Simulation summary

ScNi5 in P6/mmm by DFT (r2SCAN) -> single-crystal elastic constant C11 287 GPa, single-crystal elastic constant C12 125 GPa, single-crystal elastic constant C13 104 GPa, single-crystal elastic constant C33 358 GPa, single-crystal elastic constant C44 76.6 GPa